Simulation summary

## BaCuTeF in P4/nmm, No. 129, (100) slab, d_slab = 6.5 Å
DFT (LDA) results
conduction band minimum below the vacuum level: 2.44 eV

## Zn2Cd3In3 in P1
PET-OMat-S (machine-learned potential) results
volume per atom: 23.2 Å^3/atom

## IrCu3Al8 in C222
WC results
density of states within about 0.4 eV of the Fermi energy: 0.379 states/eV per atom

## ScAlN₂ in P3m1, No. 156
DFT (r2SCAN) results
calculated largest energy gap near the Fermi level: 3.733 eV
calculated energy of the lowest unoccupied state relative to the highest occupied state: 3.733 eV

## InGaSSe in R3m, Cl substituting for S (next to 3 In), 1 in 8
DFT (LDA) results
remark: doubtful: it includes the strain energy of another functional's geometry
substitutional energy: 0.50 eV

## NiSi in Pmmn, No. 59, (100) slab, d_slab = 7.4 Å
vdW-DF-C09 results
remark: doubtful: it includes the strain energy of another functional's geometry
surface energy γ: 2.15 J/m²

## WP, (100) surface slab, thickness ≈ 8 Å
DFT (PBEsol) results
density of states within about 0.2 eV of the Fermi energy: 0.542 states/eV per atom

## cubic SiP₂, (001) slab, d_slab = 8.5 Å
PET-MAD-S 1.6 (machine-learned potential) results
surface energy γ: 0.59 J/m²